Computed values

At the r2SCAN level, BaAg2GaGe (space group P4/nmm) shows an electrons per atom (filled shells, Ba 5p) of 6.0, a band centre from the Fermi level (filled shells, Ba 5p) of -13.35 eV, an electrons per atom (filled shells, Ag 4d) of 9.8, a band centre from the Fermi level (filled shells, Ag 4d) of -5.00 eV, an electrons per atom (filled shells, Ga 4s) of 1.5 and a band centre from the Fermi level (filled shells, Ga 4s) of -5.90 eV.

According to HSE06, RbFeTeO6 (space group P312) has a sizes of the largest moments within atomic spheres (Fe) of 2.74 μB.

According to r2SCAN, Bi6TaO12 (space group R-3) has a colour CIELAB (L*) of 47, a colour CIELAB (a*) of -2, a colour CIELAB (b*) of -3 and a colour CIELAB (C*) of 4.

According to r2SCAN, euclase (BeAlSiO4(OH)) has an elastic constant (C44) of 109 GPa, an elastic constant (C55) of 115 GPa, an elastic constant (C66) of 82.7 GPa, an elastic constant (C15) of 16.8 GPa, an elastic constant (C25) of 16.3 GPa and an elastic constant (C35) of -10.3 GPa.

At the r²SCAN+U level, Na2PuBr2Cl4 (space group C2/m) shows a volume of 30.4 Å³/atom.

At the r2SCAN level, Y2Ga2Al (space group P4/mbm) shows a calculated band gap of 0.00 eV.

According to r2SCAN, Ti3Nb2Co2 (space group C2/m) has a quadrupole coupling size (Co) of 42.2 MHz and a highest NQR line (Co) of 8.25 MHz.

According to r²SCAN+rVV10, Rb2ReOCl5 (space group I4mm) has a distance to the next valence band of 1.72 eV.

At the r2SCAN level, MnNi4Pd (space group F-43m) shows a plasma frequency of 4.83 eV, a rms Fermi velocity of 3.43 ×10⁵ m/s, a resistivity times mean free path of 9.31 ×10⁻¹⁶ Ω m² and a spin polarisation of current of 39 %.

At the r2SCAN level, neodymium hydroxide (space group P63/m) (remark: 4f levels left out) shows a calculated least direct gap of 4.29 eV.

At the r²SCAN+rVV10 level, Rb2Na3TlI6 (space group C2/m) shows a volume of 39.1 Å³/atom.

According to r²SCAN+rVV10, Y4BTe3 (space group Cmmm) has a states at the Fermi level per eV per atom of its element (Y 4d) of 0.47, a states at the Fermi level per eV per atom of its element (B 2p) of 0.15, a states at the Fermi level per eV per atom of its element (Te 5s) of 0.002 and a states at the Fermi level per eV per atom of its element (Te 5p) of 0.060.

According to r²SCAN+U, Co15O28 (space group P-1) has an energy above hull of 181 meV/atom and a density of 4.93 g/cm³.

At the r²SCAN+U+rVV10 level, Na2MnSnI6 (space group R3) shows a volume of 36.4 Å³/atom.

According to r2SCAN, NaSCN (space group Pnma) has a mean Bader charge (Na) of 0.88 e, a mean Bader charge (C) of 0.54 e, a mean Bader charge (N) of -1.50 e and a mean Bader charge (S) of 0.07 e.

At the r²SCAN+rVV10 level, C10H12Br2CuN4O2 (space group P-1) shows a mean Bader basin volume (Cu) of 11.8 Å³, a mean Bader basin volume (C) of 8.8 Å³, a mean Bader basin volume (O) of 13.6 Å³, a mean Bader basin volume (N) of 13.9 Å³, a mean Bader basin volume (H) of 5.9 Å³ and a mean Bader basin volume (Br) of 34.6 Å³.

According to r²SCAN+rVV10, PtPo (space group R-3m) has a states at Fermi level with spin-orbit coupling of 0.48 per eV per atom.

At the r2SCAN level, FePd6Al (space group Cmmm) shows a bulk modulus of 175 GPa.

According to r2SCAN, ZrFeSi (space group P4/nmm) has a mean spins with what they induce (Fe) of 2.38 μB.

At the r²SCAN+rVV10 level, C8H6Cl3NO (space group Pc) shows a calculated band gap of 3.51 eV.

According to r²SCAN+rVV10, BaSrCa2Cl8 (space group P2/m) has an electron mass (along b) of 0.52 m_e, an electron mass (at 17° from [101]) of 0.70 m_e and an electron mass (at 18° from [10−1]) of 0.87 m_e.

At the HSE06 level, CoMn2O4 (space group P41) shows a calculated band gap of 1.77 eV.

According to r2SCAN, Pr2Ta2O7Cl2 (space group C2/m) has a distance to the next valence band of 0.13 eV.

According to r²SCAN+rVV10, RaCmCl5 (space group C2/c) has an other spins edge below the valence band top of 0.21 eV and an other spins edge above the conduction band bottom of 0.84 eV.